First-principles data

We ran PBEsol on CuAuCs2Se2 (space group C2/m, No. 12) and found that its compression modulus is 16 GPa.

When CdAl15Cu8Co4Ru4 (space group I4mm, No. 107) is calculated with r2SCAN, the cell parameter a is 5.947 Å and the lattice constant c is 23.29 Å.